Computed values

* HfZrO4 in P-1, Ta on Hf's site, an ordered alloy: DD-RSH-CAM (remark: spin-orbit coupling matters here, and is left out; less sure for a partly filled d or f shell; a charge may not be stable; the carriers may be the host's own; this method missed its lab check) (-2/-1) double acceptor level above the valence band 6.36 eV, (-2/-1) double acceptor level below the conduction band 0.16 eV
* acidic Ga–As hydrolysis (cluster: GaCl2(H2O)-AsH2, model for: GaAs, etchant: aq. H3O⁺), 3 further explicit waters, etchant at 1 mol/L, hydrolysis: r²SCAN-D4/SMD//B3LYP-D4 (remark: this method missed its lab check; in ωB97M-V/SMD it lies below a neighboring minimum, so is no barrier from that side; includes the metal's uptake of water; the metal may hold too few waters) G_rel(TS2) at 25 °C (Ga–As bond rupture, isolated reactants = 0) 27.1 kJ/mol